Calculated properties

We ran r²SCAN+rVV10, harmonic on RuW₇S₁₆ (Amm2) and found that its lowest optical phonon at Γ (negative if imaginary) by r2SCAN is 24 cm⁻¹, its highest phonon at Γ without the LO shift by r2SCAN is 438 cm⁻¹, its lowest phonon among the waves that double the cell (negative if imaginary) by r2SCAN is 17 cm⁻¹, its most imaginary phonon (negative, or 0 if there is none) by r2SCAN is 0 cm⁻¹, its top of the phonon spectrum by r2SCAN is 439 cm⁻¹ and its mean phonon frequency by r2SCAN is 278 cm⁻¹.
When Ag₂₄FeP₂₃S₂₄ (Cm) is calculated with r²SCAN, the net moment is 0.0 μB per atom.